1. oxidation by aqueous HO2⁻ of the Si–H bond in silicon modeled as a Si(SiH3)3–H cluster, 2 further explicit waters, etchant at 1 mol/L, multistep oxidation: PBE0-D3(BJ)/SMD//B3LYP-D4 (remark: this method missed its lab check) overall free-energy barrier ΔG‡ (25 °C, largest climb from the reactants or any earlier minimum) 81.4 kJ/mol, log10 of the Eyring rate constant per bond (s⁻¹) at 25 °C and 1 M etchant -1.5
2. aqueous oxidation of the Ge-Ge bond of Ge(OH)2-Ge on an edge of a ten-atom cage cut from germanium and capped with H, as on a (100) face (a cluster model of germanium) by peracetic acid, 3 further explicit waters, etchant at 1 mol/L, multistep oxidation: PBE0-D3(BJ)/SMD//B3LYP-D4 (remark: this method missed its lab check; B3LYP-D4 and ωB97M-V disagree, so the saddle may be misplaced; ωB97M-V's barriers for Ge and SiGe are far above those from measured etch rates) overall free-energy barrier ΔG‡ (25 °C, largest climb from the reactants or any earlier minimum) 82.2 kJ/mol, log10 of the Eyring rate constant per bond (s⁻¹) at 25 °C and 1 M etchant -1.6
3. the aqueous cleavage of the Si-O bond of SiF3-OGa(OH)2(H2O) (a cluster model of a silicate of Ga) by water, 3 further explicit waters, in pure water, associative path: ωB97M-V/C-PCM//B3LYP-D4 (remark: this method missed its lab check; the metal has fewer neighbors than in many solids, so may react far more easily than its film; the metal may hold too few waters; forms with a further bridge, which can be much lower, were left out) overall free-energy barrier ΔG‡ (25 °C, largest climb from the reactants or any earlier minimum) 39.1 kJ/mol, base-10 logarithm of the per-bond Eyring rate (s⁻¹) in neat water at 25 °C 5.9
4. aqueous cleavage of the Si-Sb bond of SiH2(OH)-SbH2 (a cluster model of antimony-doped silicon) by water (helped by H3PO4), 3 further explicit waters, etchant at 1 mol/L, direct path with no adduct: ωB97M-V/SMD//B3LYP-D4 (remark: this method missed its lab check) overall free-energy barrier ΔG‡ (25 °C, largest climb from the reactants or any earlier minimum) 76.0 kJ/mol, log10 of the Eyring rate constant per bond (s⁻¹) at 25 °C and 1 M etchant -0.5, base-10 logarithm of the second-order rate constant per bond in L/(mol·s) from the Eyring equation at 25 °C and infinite dilution -0.5
5. wet-etch step in which H3PO4 in water breaks the Al-O bond of the Al2O3 cluster model Al(OH)F(H2O)-OAl(OH)2(H2O), 3 further explicit waters, etchant at 1 mol/L, a path on which the metal first binds the new group: ωB97M-V/SMD//B3LYP-D4 (remark: this method missed its lab check; the metal has fewer neighbors than in many solids, so may react far more easily than its film; the metal may hold too few waters; ωB97M-V's barriers on metals are below measured ones; forms with a further bridge, which can be much lower, were left out) overall free-energy barrier ΔG‡ (25 °C, largest climb from the reactants or any earlier minimum) 61.0 kJ/mol, log10 of the Eyring rate constant per bond (s⁻¹) at 25 °C and 1 M etchant 2.1
6. the aqueous cleavage of the Sc-N bond of ScF2(H2O)-NHSc(OH)2(H2O) (a cluster model of ScN) by HF with H3O⁺, 3 further explicit waters, etchant at 1 mol/L, its parts already together, a path on which the metal first binds the new group: PBE0-D3(BJ)/SMD//B3LYP-D4 (remark: this method missed its lab check; the metal has fewer neighbors than in many solids, so may react far more easily than its film; the metal may hold too few waters; ωB97M-V's barriers on metals are below measured ones; forms with a further bridge, which can be much lower, were left out) overall free-energy barrier ΔG‡ (25 °C, largest climb from the reactants or any earlier minimum) 48.7 kJ/mol, log10 of the pseudo-first-order Eyring rate constant per bond in s⁻¹ at 25 °C and 1 mol/L preassociated etchant 4.3
7. the aqueous cleavage of the Si-Ge bond of SiF3-Ge(SiH3)3 (a cluster model of SiGe) by HF, 3 further explicit waters, etchant at 1 mol/L, associative path: ωB97M-V/C-PCM//B3LYP-D4 (remark: this method missed its lab check; B3LYP-D4 and ωB97M-V disagree, so the saddle may be misplaced; ωB97M-V's barriers for Ge and SiGe are far above those from measured etch rates) overall free-energy barrier ΔG‡ (25 °C, largest climb from the reactants or any earlier minimum) 80.4 kJ/mol, log10 of the Eyring rate constant per bond (s⁻¹) at 25 °C and 1 M etchant -1.3
8. Ge–O bond scission in Ge(OH)3-OGe(OH)3, a molecular model of GeO2, via acidic hydrolysis with H3O⁺ in water, 2 further explicit waters, etchant at 1 mol/L, associative path: ωB97M-V/SMD//B3LYP-D4 (remark: this method missed its lab check; probably too high, as the hydronium must stay beside the bond) overall free-energy barrier ΔG‡ (25 °C, largest climb from the reactants or any earlier minimum) 40.4 kJ/mol, log10 of the Eyring rate constant per bond (s⁻¹) at 25 °C and 1 M etchant 5.7, base-10 logarithm of the second-order rate constant per bond in L/(mol·s) from the Eyring equation at 25 °C and infinite dilution 5.7
9. Si–O bond scission in Si(OH)2F-OSi(OH)3, a molecular model of SiO2, via acidic hydrolysis with H3O⁺ in water, 4 further explicit waters, etchant at 1 mol/L, associative path: r²SCAN-D4/SMD//B3LYP-D4 (remark: this method missed its lab check; probably too high, as the hydronium must stay beside the bond) overall free-energy barrier ΔG‡ (25 °C, largest climb from the reactants or any earlier minimum) 60.2 kJ/mol, log10 of the Eyring rate constant per bond (s⁻¹) at 25 °C and 1 M etchant 2.3
10. breaking of the silicon-silicon bond in Si(SiH3)F2-SiH3 (a molecular model of silicon) by the OH⁻ ion in water, 4 further explicit waters, etchant at 1 mol/L, associative path: r²SCAN-D4/SMD//B3LYP-D4 (remark: this method missed its lab check) overall free-energy barrier ΔG‡ (25 °C, largest climb from the reactants or any earlier minimum) 45.0 kJ/mol, log10 of the Eyring rate constant per bond (s⁻¹) at 25 °C and 1 M etchant 4.9
11. aqueous Ge(SiH3)3-OH + HF + H3O⁺ reaction (Ge–O cleavage, SiGe cluster model), 3 further explicit waters, etchant at 1 mol/L, its parts already together, associative path: PBE0-D3(BJ)/SMD//B3LYP-D4 (remark: this method missed its lab check; rough, as its top isn't a saddle) overall free-energy barrier ΔG‡ (25 °C, largest climb from the reactants or any earlier minimum) 36.9 kJ/mol, log10 of the pseudo-first-order Eyring rate constant per bond in s⁻¹ at 25 °C and 1 mol/L preassociated etchant 6.3
12. Si-Si bond-cleavage reaction of SiF3-SiH2PH2 with OH⁻ in aqueous medium (P-doped Si cluster model), 3 further explicit waters, etchant at 1 mol/L, an alternative to the lowest path found, associative path: LC-ωPBE-D3(BJ)/SMD//B3LYP-D4 (remark: this method missed its lab check; rough, as a constrained structure stands in for a saddle) overall free-energy barrier ΔG‡ (25 °C, largest climb from the reactants or any earlier minimum) 85.5 kJ/mol